DFT results

When ZrSeHI (R3m) is calculated with HSE12s, the computed Eg^dir is 2.649 eV.
We ran PBEsol on CrW4VN6 (P3m1) and found that its a-axis length is 2.803 Å and its cell length c is 16.67 Å.
When Ta substituting for Ti (site 1 of 3) in ZrTi3Pt4Si4 (Pm) (1 in 6) is calculated with SevenNet-l3i5 (machine-learned potential), the substitution energy is 0.82 eV.
We ran LDA on Zr6N2O (Pnnm) and found that its electronic density of states near the Fermi level (within about 0.4 eV) is 0.714 states/eV per atom.
When a neutral Ti vacancy defect (site 2 of 2) in VTi2Hf3N6 (P3m1) (48-atom cell) is calculated with PBEsol (remark: doubtful: the cells may differ in a second way, such as a distortion that only some of them made, so their differences needn't come from the stated change), the electronic density of states near the Fermi level (within about 0.4 eV) is 0.374 states/eV per atom.
We ran HSE06 on Al2Ta2Ti3C3 (R-3m) and found that its electronic density of states near the Fermi level (within about 0.4 eV) is 0.247 states/eV per atom.
We ran PBEsol on a thin film exposing the (11-20) face of AgNiPt2 (about 8 Å thick, with Zn for the outermost Ag) and found that its nearest-neighbor distance averaged over all atoms is 2.543 Å, its vertical height h between the lowest and highest atoms is 6.692 Å and its shortest interatomic distance between a substituted site and the remainder of the film is 2.608 Å.
We ran PBEsol on Mn8CrVTi6 (I4/mmm) and found that its arithmetic mean of the Voigt and Reuss shear moduli is 88.99 GPa, its aggregate Young's modulus Y (VRH) is 234.9 GPa, its frequency of the highest optical mode at Γ in the computed cell is 362.9 cm-1, its ΔH_mix relative to Ti3VMn4 (P4/mmm) and Ti3CrMn4 (P4/mmm) is -3.113 meV/atom, its Poisson's ratio (Hill) is 0.320 and its longitudinal sound velocity vl (polycrystalline) is 6.911 km/s.
We ran PBEsol on WTaN (P4/nmm) and found that its second-order elastic constant C33 is 591.2 GPa, its second-order elastic constant C44 is 157.5 GPa, its Poisson's ratio (Hill) is 0.265, its longitudinal sound velocity vl (polycrystalline) is 5.922 km/s, its isotropic aggregate VS is 3.349 km/s and its θD from elastic constants is 481.0 K.
We ran PBEsol0 on Sr2ZnNSb (P21/m) and found that its computed largest eigenvalue gap in the neighborhood of the Fermi level is 1.641 eV and its computed highest occupied to lowest unoccupied eigenvalue gap is 1.641 eV.
When Ir2Zr2Ca (Fmmm) is calculated with SevenNet-0 (machine-learned potential), the mean atomic volume is 22.7 Å^3/atom.
We ran LAK on a neutral Si-on-Ge antisite in In2GeSiO7 (Cm) (44-atom cell) and found that its computed largest eigenvalue gap in the neighborhood of the Fermi level is 3.392 eV and its computed highest occupied to lowest unoccupied eigenvalue gap is 3.392 eV.
When the (100) surface plane of Zr3MgN4 (I4/mmm) (4.5 Å film) is calculated with r2SCAN, the WF is 1.88 eV.
When the (0001) surface of Co (P6/mmm) (4.0 Å film) is calculated with PBEsol+SOC, the E_surf is 3.08 J m-2. Experiment gives Co (phase not stated) a mean surface energy of 2.282 J/m² (high temperature, printed temperature unit doubtful).
When the (11-20) surface plane of Pt2YSrP2 (P-3m1) (4.1 Å film) is calculated with r2SCAN, the electronic density of states near the Fermi level (within about 0.2 eV) is 0.374 states/eV per atom.
We ran HSE06 on a Hg dopant on a Zn site in Zn2AgAu2Ca (P-3m1) (1 in 12) and found that its electronic density of states near the Fermi level (within about 0.4 eV) is 0.318 states/eV per atom.
We ran HISS on the (001) surface plane of Au2PdHf (Pmmn) (5.0 Å film) and found that its electronic density of states near the Fermi level (within about 0.2 eV) is 0.398 states/eV per atom.
We ran r2SCAN on the (10-10) surface of MgCuP (P63mc) (6.8 Å film) and found that its electron affinity (EA) is 4.17 eV.
When a neutral As self-interstitial in Ni3PdSr2As4 (P-4m2) (30-atom cell, from the pure elements) is calculated with r2SCAN, the formation energy E_f is 1.80 eV.
We ran r2SCAN+D3(BJ)-ATM on the (110) surface of Mg2Zr2Ti (I4/mmm) (6.4 Å film) and found that its E_surf is 1.62 J m-2.
We ran CAM-B3LYP on a neutral N vacancy in SnN2 (Pa-3) (24-atom cell) (remark: doubtful: a missing or small moment may come from starting with too little spin, or none) and found that its computed largest eigenvalue gap in the neighborhood of the Fermi level is 0.879 eV, its computed highest occupied to lowest unoccupied eigenvalue gap is 0.000 eV, its net spin magnetic moment per cell is 0.000 μ_B and its maximum local spin moment is 0.000 μ_B.
When bixbyite yttrium oxide is calculated with SOGGA (remark: doubtful: it includes the strain energy of another functional's geometry), the ΔHf is -3.62 eV atom⁻¹. Experimentally, it has a formation enthalpy of -1908.5 kJ/mol, or -3.9561 eV/atom.
We ran HISS on a Bi dopant on a Ta site in Ta4Ba3O12 (Im-3m) (1 in 8) and found that its electronic density of states near the Fermi level (within about 0.4 eV) is 0.078 states/eV per atom.
We ran r2SCAN+D3(BJ) on a neutral S vacancy defect (site 3 of 4) in VHf3S8 (P2/m) (24-atom cell) and found that its mean outward relaxation of the nearest neighbours around the defect is 0.049 Å and its maximum host-atom displacement is 0.054 Å.
We ran r2SCAN on La5As4Bi (R-3m) and found that its computed band gap is 0.00 eV.
We ran LAK on BiBa5SbO2 (Cm) (remark: doubtful: it includes the strain energy of another functional's geometry) and found that its ΔHf is -1.81 eV atom⁻¹.
We ran HSE06 on a K dopant on a Ba site in La2BaS4 (I-42d) (1 in 4) and found that its computed largest eigenvalue gap in the neighborhood of the Fermi level is 2.806 eV, its computed highest occupied to lowest unoccupied eigenvalue gap is 0.000 eV and its maximum local spin moment is 0.118 μ_B.
When a Ba dopant on a Sr site in cubic strontium titanate (Pm-3m) (1 in 8) is calculated with PET-OMat-S (machine-learned potential), the substitution energy is 0.43 eV.
We ran HSE06 on the (110) surface of Co3Al2Si (P4/mmm) (7.9 Å film) and found that its computed band gap is 0.00 eV.
We ran HSE12 on a thin film exposing the (001) face of AlGa2Au3 (about 10 Å thick ({001} on the underlying tetragonal axes)) (remark: doubtful) and found that its electronic density of states near the Fermi level (within about 0.2 eV) is 0.193 states/eV per atom.
We ran PET-MAD-S 1.6 (machine-learned potential) on Cu2Si (P-62m) and found that its mean atomic volume is 12.0 Å^3/atom.
We ran vdW-DF2 on a Cu dopant on a Co site in HfCo2Si2 (I4/mmm) (1 in 10) and found that its electronic density of states near the Fermi level (within about 0.4 eV) is 0.647 states/eV per atom.